Calculated properties

* amorphous ternary oxide containing indium and zinc in a mole ratio of 2 to 1, O atom (bonded to 3 In and 1 Zn; 3.78 Å from the defect) at interstitial H (charge -1; as H on metal; nearest metals In at 1.8 Å, In at 1.8 Å, In at 3.2 Å, In at 3.5 Å and In at 3.6 Å): r²SCAN (remark: not checked against measurements; a learned potential made the glass; usually not the lowest form at this charge; includes a lasting rearrangement of the glass; without the cell's charged background, about 0.2 eV higher per unit of positive charge; with the core hole its sign may differ) O 1s BE shift (initial state only) vs. mean O BE of the defect-free film -0.26 eV, O 1s binding energy shift in the initial-state approximation, relative to the same atom without the defect 0.11 eV